{"formula": "La2Y3PdPt", "sg": "P-1", "xc": "vdW-DF-cx", "remark": "doubtful: it includes the strain energy of another functional's geometry", "formation energy from the elements [eV/atom]": -0.6}
{"formula": "BaPtGa3", "sg": "C2/c", "case": "Li on the Ga site (Li_Ga) (5-fold site), 1 of 18 replaced", "xc": "r²SCAN", "unit cell dimension a [angstrom]": 6.479, "unit-cell edge length b [angstrom]": 10.66, "unit-cell edge length c [angstrom]": 6.302, "average distance from the dopant site to its 5 nearest neighbors [angstrom]": 2.799, "ΔV/V (per-atom volumes) [%]": 0.541}